DFT (PBE) run on calcium diazenide, (100) film, approximately 9 Å thick, with Sr on the outermost Ca sites finished: nearest-neighbor distance averaged over all atoms = 1.620 Å, distance between the outermost atomic planes = 7.520 Å, first-neighbor distance from a substitutional site to the film's host atoms = 2.397 Å
r2SCAN+D3(BJ) run on HfSn2S5Se in Cm, sheet, 1 layer finished: nearest-neighbor distance averaged over all atoms = 2.563 Å, distance between the outermost atomic planes = 3.120 Å, a-axis length = 3.669 Å, unit-cell parameter b = 19.19 Å
DFT (PBE) run on α-Mg3Bi2 in P-3m1, (11-20) surface, 4.7 Å film finished: nearest-neighbor distance averaged over all atoms = 2.916 Å, slab thickness between the outermost nuclei = 3.031 Å, closest atom–atom distance = 2.909 Å
DFT (PBE) run on MgMnS2(010) surface in Cm, #8, t_film = 7.3 Å (remark: not the ground state) finished: nearest-neighbor distance averaged over all atoms = 2.405 Å, slab thickness between the outermost nuclei = 7.260 Å, closest atom–atom distance = 2.317 Å
DFT (PBEsol) run on IrPd2NiGe2(100) surface in P4/nmm, #129, t_film = 3.7 Å finished: nearest-neighbor distance averaged over all atoms = 2.432 Å, slab thickness between the outermost nuclei = 2.272 Å, closest atom–atom distance = 2.348 Å
DFT (PBE) run on TiRuSi(001) surface in Pnma, #62, t_film = 3.6 Å finished: nearest-neighbor distance averaged over all atoms = 2.432 Å, slab thickness between the outermost nuclei = 2.351 Å, closest atom–atom distance = 2.388 Å
DFT (PBE) run on FePtNi2 in Pmmm, (110) surface, 8.5 Å film finished: nearest-neighbor distance averaged over all atoms = 2.514 Å, slab thickness between the outermost nuclei = 6.444 Å, closest atom–atom distance = 2.480 Å
DFT (PBEsol) run on ordered RuGe0.5Si0.5(001) surface in P21, #4, t_film = 4.8 Å finished: nearest-neighbor distance averaged over all atoms = 2.423 Å, slab thickness between the outermost nuclei = 3.675 Å, closest atom–atom distance = 2.365 Å
DFT (PBEsol) run on double perovskite LiBa2ReO6(110) surface in Fm-3m, #225, t_film = 5.7 Å finished: nearest-neighbor distance averaged over all atoms = 2.011 Å, slab thickness between the outermost nuclei = 5.217 Å, closest atom–atom distance = 1.783 Å
DFT (LDA) run on PbZnSSe(11-20) surface in P3m1, #156, t_film = 7.9 Å (remark: doubtful: the cells may differ in a second way, such as a distortion that only some of them made, so their differences needn't come from the stated change) finished: nearest-neighbor distance averaged over all atoms = 2.449 Å, slab thickness between the outermost nuclei = 6.052 Å, closest atom–atom distance = 2.324 Å
DFT (PBEsol) run on β-Ge3N4 in P63/m, (0001) surface, 4.6 Å film finished: nearest-neighbor distance averaged over all atoms = 1.804 Å, slab thickness between the outermost nuclei = 3.878 Å, closest atom–atom distance = 1.750 Å
DFT (PBEsol) run on YSc2InN4(100) surface in I-4m2, #119, t_film = 6.9 Å finished: nearest-neighbor distance averaged over all atoms = 2.216 Å, slab thickness between the outermost nuclei = 4.711 Å, closest atom–atom distance = 2.153 Å
DFT (PBE) run on Pt2GeSi in P21/m, (010) surface, 3.7 Å film finished: nearest-neighbor distance averaged over all atoms = 2.447 Å, slab thickness between the outermost nuclei = 3.035 Å, closest atom–atom distance = 2.407 Å
DFT (PBEsol) run on SnSiO4 in I-4, (100) surface, 13.1 Å film finished: nearest-neighbor distance averaged over all atoms = 1.697 Å, slab thickness between the outermost nuclei = 11.52 Å, closest atom–atom distance = 1.619 Å
DFT (PBE) run on CaHfO2Te(100) surface in I4mm, #107, t_film = 7.6 Å finished: nearest-neighbor distance averaged over all atoms = 2.240 Å, slab thickness between the outermost nuclei = 7.398 Å, closest atom–atom distance = 1.911 Å
DFT (r2SCAN) run on SrHf5(110) surface in P2/m, #10, t_film = 11.1 Å finished: nearest-neighbor distance averaged over all atoms = 2.957 Å, slab thickness between the outermost nuclei = 10.89 Å, closest atom–atom distance = 2.752 Å
DFT (PBEsol) run on Co2NiSi6(100) surface in I4/mmm, #139, t_film = 5.6 Å finished: nearest-neighbor distance averaged over all atoms = 2.283 Å, slab thickness between the outermost nuclei = 3.766 Å, closest atom–atom distance = 2.262 Å
DFT (PBEsol) run on NaI in Fm-3m, (110) surface, 11.3 Å film finished: nearest-neighbor distance averaged over all atoms = 3.128 Å, slab thickness between the outermost nuclei = 9.167 Å, closest atom–atom distance = 3.069 Å
DFT (PBEsol) run on PtNiAl2(110) surface in P4/mmm, #123, t_film = 8.4 Å finished: nearest-neighbor distance averaged over all atoms = 2.486 Å, slab thickness between the outermost nuclei = 6.446 Å, closest atom–atom distance = 2.387 Å
DFT (PBEsol) run on Nb2WRuN3(100) surface in Imm2, #44, t_film = 8.4 Å finished: nearest-neighbor distance averaged over all atoms = 2.065 Å, slab thickness between the outermost nuclei = 6.915 Å, closest atom–atom distance = 1.990 Å
DFT (PBEsol) run on ordered AlP0.75As0.25(11-20) surface in R3m, #160, t_film = 9.8 Å finished: nearest-neighbor distance averaged over all atoms = 2.355 Å, slab thickness between the outermost nuclei = 8.515 Å, closest atom–atom distance = 2.318 Å
DFT (PBE) run on magnesium fluoride(001) surface in Pa-3, #205, t_film = 10.0 Å finished: nearest-neighbor distance averaged over all atoms = 1.983 Å, slab thickness between the outermost nuclei = 9.041 Å, closest atom–atom distance = 1.905 Å
DFT (PBEsol) run on MnCo(11-20) surface in P-6m2, #187, t_film = 8.5 Å (remark: doubtful) finished: nearest-neighbor distance averaged over all atoms = 2.333 Å, slab thickness between the outermost nuclei = 7.120 Å, closest atom–atom distance = 2.276 Å
DFT (PBEsol) run on orthorhombic nickel germanide(100) surface in Pnma, #62, t_film = 5.3 Å finished: nearest-neighbor distance averaged over all atoms = 2.328 Å, slab thickness between the outermost nuclei = 4.746 Å, closest atom–atom distance = 2.293 Å